{"formula": "orthorhombic ordered Ba0.5Ca0.5O(010) slab", "sg": "No. 62", "case": "3.7 Å thin film", "xc": "HSEsol", "calculated smallest direct gap [eV]": 2.362}